r2SCAN meta-GGA run on InN (P63mc), basal 90° Shockley partial, Burgers vector 1/3⟨1-100⟩, line along ⟨11-20⟩, glide plane (0001), lowest core structure found, dipole array with cores 12 Å apart (remark: not checked against measurements) finished: prelogarithmic elastic factor = 0.177 eV/Å, excess volume per unit length (mean of the In and N cores) = 0.0 Å³/Å
r2SCAN meta-GGA run on cubic BP (F4̄3m, #216), Frank partial bounding an extrinsic stacking fault, partial with b = 1/3⟨111⟩ bounding a (111) stacking fault, ξ ∥ ⟨110⟩, lowest-energy core of those found, dipole supercell with cores 16 Å apart (remark: not checked against measurements) finished: prelogarithmic elastic factor = 0.687 eV/Å, excess volume per unit length (mean of the B and P cores) = 2.6 Å³/Å
r2SCAN meta-GGA run on AlSb (F-43m), perfect screw dislocation, Burgers vector 1/2⟨110⟩, line along ⟨110⟩, lowest core structure found, dipole array with cores 21 Å apart (remark: not checked against measurements) finished: prelogarithmic elastic factor = 0.290 eV/Å, excess volume per unit length = 2.7 Å³/Å
DFT (PBEsol) run on cubic Au (Fm3̄m, #225), 90° (edge) 1/2⟨110⟩ dislocation, b = 1/2⟨110⟩, line direction ⟨112⟩, slip plane (111), periodic dislocation dipole, core separation 26 Å (remark: not checked against measurements; the shear moduli aren't converged) finished: prelogarithmic elastic factor = 0.177 eV/Å
r2SCAN meta-GGA run on cubic InAs (F4̄3m, #216), Shockley partial of 90° character, Burgers vector 1/6⟨112⟩, line along ⟨110⟩, glide plane (111), core structure: glide set, with the double-period reconstruction, dipole array with cores 21 Å apart (remark: not checked against measurements) finished: prelogarithmic elastic factor = 0.126 eV/Å, excess volume per unit length (mean of the As and In cores) = 0.2 Å³/Å